According to DFT (PBEsol), YLuTa2O8 (C2) (+2% uniaxial strain along [010]) has a harmonic mean of the directional hole effective masses of 1.841 m0, a ΔE vs. the undeformed cell of 2.713 meV atom⁻¹ and a uniaxial stress (tension positive) of 3.890 GPa. At the PW91 level, pyrargyrite (Ag$_{3}$SbS$_{3}$) (-2.4% (0001) biaxial strain, out-of-plane dimension fixed) (remark: doubtful: the gap is so narrow that the bands may be inverted) shows a harmonic mean of the directional hole effective masses of 0.399 m0. At the DFT-LDA level, rhombohedral HfNI (R-3m) shows a harmonic mean of the directional hole effective masses of 0.528 m0. According to PBE+D4, rhombohedral Al$_{2}$Se$_{3}$ (R3) has a harmonic mean of the directional hole effective masses of 1.137 m0. According to LDA (VWN), tetragonal ScTaO$_{4}$ (P-4m2) has a harmonic mean of the directional hole effective masses of 1.199 m0. At the r2SCAN meta-GGA level, monoclinic ordered GeS$_{0.75}$Se$_{1.25}$ (C2) (-1% isotropic strain within the (001) plane) (remark: doubtful) shows a harmonic mean of the directional hole effective masses of 1.655 m0. According to DFT (PBEsol), macedonite (PbTiO$_{3}$) has a harmonic mean of the directional hole effective masses of 0.481 m0. At the DFT (PBE) level, monoclinic GeO$_{2}$ (Cc) (+0.75% isotropic strain within the (001) plane) (remark: doubtful) shows a harmonic mean of the directional hole effective masses of 4.978 m0. According to DFT (PBEsol), CsSrCl3 (Cmcm) (+1.5% biaxial strain in the (100) plane, other dimensions held) has a harmonic mean of the directional hole effective masses of 1.784 m0, a ΔE vs. the undeformed cell of 1.026 meV atom⁻¹ and a ⟨σ$_{∥}$⟩ (tension positive) of 0.725 GPa. At the DFT (PBE) level, rhombohedral ordered In$_{0.5}$Ga$_{0.5}$P (R3m) (-1% isotropic strain within the (0001) plane) shows a harmonic mean of the directional hole effective masses of 0.169 m0, a ΔE vs. the undeformed cell of 2.274 meV atom⁻¹ and a ⟨σ$_{∥}$⟩ (tension positive) of -1.506 GPa. At the PBE+D3(BJ) level, rhombohedral MgZn$_{6}$Se$_{7}$ (R3m) shows a harmonic mean of the directional hole effective masses of 0.291 m0. At the GFN1-xTB (tight binding) level, monoclinic SnSi$_{5}$C$_{6}$ (Cm) (+1.5% strain along the [001] axis, no transverse cell relaxation) shows a harmonic mean of the directional hole effective masses of 1.262 m0, a ΔE vs. the undeformed cell of 3.454 meV atom⁻¹ and a uniaxial stress (tension positive) of 6.271 GPa. At the DFT (PBE) level, monoclinic ordered Sn$_{0.5}$Si$_{0.5}$O$_{2}$ (C2) (-2% isotropic strain within the (001) plane) (remark: doubtful) shows a harmonic mean of the directional hole effective masses of 6.748 m0. According to r2SCAN meta-GGA, orthorhombic Pb$_{2}$BiNbO$_{6}$ (Amm2) (-1% isotropic strain within the (010) plane) has a harmonic mean of the directional hole effective masses of 0.671 m0, a ΔE vs. the undeformed cell of 0.967 meV atom⁻¹ and a ⟨σ$_{∥}$⟩ (tension positive) of -0.936 GPa. According to AM05, orthorhombic Ba$_{2}$CaTi$_{3}$O$_{9}$ (Cmmm) ([001], [100] shear strain component = +1.2%) has a harmonic mean of the directional hole effective masses of 1.105 m0. At the DFT (PBEsol) level, rhombohedral ordered Ge$_{1.5}$Si$_{1.5}$N$_{4}$ (R3) ([0001], [11-20] shear strain component = +1.5%) (remark: doubtful) shows a harmonic mean of the directional hole effective masses of 1.281 m0. At the DFT (PBE) level, orthorhombic ordered Zr$_{0.25}$Ti$_{0.75}$O$_{2}$ (Immm) (-1% isotropic strain within the (001) plane) shows a harmonic mean of the directional hole effective masses of 2.357 m0. At the DFT (PBEsol) level, rhombohedral ordered Mg$_{0.5}$Zn$_{0.5}$Se (R3m) shows a harmonic mean of the directional hole effective masses of 0.299 m0, a modulus of rigidity (Hill average) of 19.94 GPa, a Young's modulus E in the Hill approximation of 53.40 GPa, a C$_{11}$ of 87.77 GPa and a C$_{12}$ of 40.85 GPa. According to r2SCAN meta-GGA, monoclinic GaSc$_{2}$BN$_{4}$ (Pm) (at the lattice parameters of GaAl$_{2}$BN$_{4}$) has a harmonic mean of the directional hole effective masses of 1.354 m0. At the DFT-LDA level, orthorhombic Nb$_{2}$O$_{5}$ (Pmmn) (+2.25% isotropic strain within the (010) plane) shows a harmonic mean of the directional hole effective masses of 2.110 m0, a ΔE vs. the undeformed cell of 10.90 meV atom⁻¹ and a ⟨σ$_{∥}$⟩ (tension positive) of 5.697 GPa. According to rSCAN, a sheet of MnBiSbTe4 has a harmonic mean of the directional hole effective masses of 0.337 m0 and a highest spin magnetic moment among all atomic sites of 4.363 Bohr magnetons. At the DFT (PBE) level, β-Si$_{3}$N$_{4}$ (uniaxial strain ∥ [0001]: -1%) shows a harmonic mean of the directional hole effective masses of 1.066 m0. According to GFN1-xTB (tight binding), AlB3N4 (Pm) (-2% uniaxial strain along [100]) (remark: doubtful) has a harmonic mean of the directional hole effective masses of 1.245 m0. According to DFT-LDA, Ga3AlO6 (R3) (-3% biaxial strain in the (0001) plane) has a harmonic mean of the directional hole effective masses of 1.290 m0. According to DFT (PBE), orthorhombic ordered Mg$_{0.4}$Zn$_{0.6}$O (Imm2) (uniaxial strain ∥ [100]: -1.5%) (remark: doubtful) has a harmonic mean of the directional hole effective masses of 0.767 m0. According to PBE+D3, orthorhombic tridymite (SiO$_{2}$) (C222$_{1}$) (uniaxial strain ∥ [010]: -1%) (remark: doubtful) has a harmonic mean of the directional hole effective masses of 2.331 m0. According to DFT (PBE), cubic NaMnF$_{3}$ (Pm-3m) (remark: doubtful) has a harmonic mean of the directional hole effective masses of 2.806 m0. According to DFT (PBEsol), MgCdSn2O6 (R3) (at 10 GPa) (remark: doubtful) has a harmonic mean of the directional hole effective masses of 2.094 m0. According to DFT (PBE), trigonal ordered MgSe$_{0.25}$Te$_{0.75}$ (P3m1) has a harmonic mean of the directional hole effective masses of 0.520 m0. According to DFT (PBEsol), monoclinic RbAlPBr (Cc) (remark: doubtful) has a harmonic mean of the directional hole effective masses of 2.067 m0. At the GLLB-SC level, cubic Na$_{2}$YAuCl$_{6}$ (Fm-3m) (under 6 GPa pressure) shows a harmonic mean of the directional hole effective masses of 0.698 m0. At the GFN1-xTB (tight binding) level, 6H-SiC (P63mc) (+1.8% shear strain between [11-20] and [0001]) shows a harmonic mean of the directional hole effective masses of 1.005 m0, a ΔE vs. the undeformed cell of 1.331 meV atom⁻¹ and a stress in shear of 2.094 GPa. Measurements on unstrained SiC (6H, P63mc) find a hole mass of 1 m_e (single overall value).